Computed values

Task: estimate the HSE06 hybrid DFT result for CuC2N4H3 [#14].
Answer: computed minimum direct band gap 3.88 eV

Task: estimate the r2SCAN meta-GGA result for the (201) surface of Sc2Ni2In [P4/mbm] (no spin).
Answer: work function φ 3.80 eV